Calculated properties

| compound | space group | case | method | remark | result |
|---|---|---|---|---|---|
| ordered GeSe₀.₂₅S₀.₇₅ | P1̄, #2 | Ru_Ge, an ordered alloy, on the 2i site with 3 S neighbours at a mean 2.44 Å | DD-RSH-CAM | a charge may not be stable | FWHM at 300 K of the luminescence from hole capture by a centre of charge -1 0.37 eV |
| amorphous In-Ga-Zn oxide (In:Ga:Zn = 4:1:1) | - | In atom (bonded to 6 O; 3.83 Å from the defect) at an O vacancy (charge +2; the missing O was bonded to 3 In and 2 Zn; nearest metals In at 2.3 Å, Zn at 2.5 Å, In at 2.5 Å, Zn at 2.5 Å and In at 2.6 Å) | LAK on r2SCAN geometries | such values missed their lab check, which had only other elements; a learned potential made the glass; includes a lasting rearrangement of the glass; the sign means little, as η is near 1 | nuclear quadrupole interaction constant C_Q(¹¹⁵In) 151 MHz |
| W(110) with 7.1 F atoms per nm² coadsorbed with a pre-existing (2×1) half monolayer of O in three-fold hollow sites | - | removal of one surface atom as WO2F2(g), 1.13 nm² cell | r2SCAN+rVV10 | not checked against measurements; a rebuilt layer, which a real surface needn't reach; an upper bound | energy cost of removal at the easiest site found, with any ligands abstracted from the surface 6.02 eV |
| gaseous ZnMe(O2CH) | - | name: (formato)(methyl)zinc | G0W0@ωB97X-D3(BJ)//ωB97X-D3(BJ) | not checked against measurements | binding energy of occupied level 2 counted down from the HOMO, degenerate levels counted once 11.3 eV; binding energy of occupied level 3 counted down from the HOMO, degenerate levels counted once 11.6 eV; binding energy of occupied level 4 counted down from the HOMO, degenerate levels counted once 12.9 eV; binding energy of occupied level 5 counted down from the HOMO, degenerate levels counted once 13.9 eV; binding energy of occupied level 6 counted down from the HOMO, degenerate levels counted once 15.3 eV; binding energy of occupied level 7 counted down from the HOMO, degenerate levels counted once 15.8 eV |
| amorphous multicomponent oxide with In, Ga and Zn cations in a mole ratio of 1:3:6 | - | Zn atom (bonded to 4 O; 2.63 Å from the defect) at interstitial H (charge -1; as H on metal; nearest metals Zn at 1.6 Å, In at 2.2 Å, Zn at 2.6 Å, Ga at 2.7 Å and Ga at 3.1 Å) | r2SCAN | not checked against measurements; a learned potential made the glass; usually not the lowest form at this charge; includes a lasting rearrangement of the glass; without the cell's charged background, about 0.2 eV higher per unit of positive charge; with the core hole its sign may differ | initial-state ΔBE(Zn 1s) vs. the Zn mean in the defect-free film 0.01 eV; Zn 1s binding energy shift without final-state effects, relative to the same atom in the absence of the defect 0.06 eV |
| Ta2AlC | P63/mmc | F migration by the interstitial mechanism, at the highest saddle for diffusion within the (001) plane, F next to 2 Al and 1 Ta | r2SCAN | - | Bader charge on F -1.05 e; fluorine atomic volume V from Bader partitioning 9.7 Å^3 |
| Si(110) surface with each topmost Si atom bonded to one H atom | - | etch step (*Si)Si(OH)3 + H2O(g) + NH3(g) → *SiH + NH3(g) + Si(OH)4(g) (H2O breaking the last Si-Si back bond, with NH3 as the proton's relay; once the site has reacted with 2 H2O), 1.25 nm² cell | r2SCAN+rVV10 | not checked against measurements | combined adsorption energy E_ads of both molecules in the pre-reaction complex (negative if favourable) -1.08 eV |
| 4H-silicon carbide | - | Rhᵢ, 4H polytype, charge +2, spin 1/2, about Cs symmetry, nucleus: Si with 4 C at 1.87 to 1.89 Å, 3.74 Å from the atom with the most spin | r2SCAN on HSE06 geometries | the isotropic part lacks core polarization | ²⁹Si Fermi contact term -20.3 MHz; ²⁹Si anisotropic hyperfine parameter b (with A∥ = a + 2b) -2.18 MHz |
| OH-terminated anatase TiO₂(001) (4.7 terminal OH nm⁻²) | - | C atom (bonded to 2 H and 2 C; one of 2 alike) of intact adsorbed BuOH, coverage 0.78 per nm² | PBEsol ΔSCF on r2SCAN+rVV10 geometries | not checked against measurements; the real surface's full reconstruction is left out | core-level C 1s binding-energy shift (relative to C bonded to 2 H and 2 C in gaseous BuOH, a mean over 2 such atoms) -0.19 eV |
| outward H diffusion step at the CoSi₂(110) surface terminated by Co and Si | - | the most weakly bound atom of an adsorbed layer of 9.9 H atoms/nm² (8 per cell), with the others left on the surface, from its most stable site 2.15 to 4.3 Å deep to that up to 2.15 Å deep, no tunneling | RPBE + harmonic transition-state theory on rescaled rev-vdW-DF2 geometries and vibrations | not checked against measurements | log10 k (k in s⁻¹) at 200 °C 11.2; log10 k (k in s⁻¹) at 300 °C 11.5; log10 k (k in s⁻¹) at 400 °C 11.8 |
| gas-phase dissociation Sc(NHMe)3 → Sc(NHMe)2 + NHMe | - | - | PBE0-D3(BJ)//ωB97X-D3(BJ) | not checked against measurements | 0 K bond dissociation energy 3.84 eV |
| Zn_4/ML-WS₂ (ML = monolayer) | - | unreacted with the surface | PBEsol | the same calculation in r2SCAN+rVV10 missed its lab check | relative energy of the upright or heaped isomer with respect to the flat-lying isomer -0.23 eV |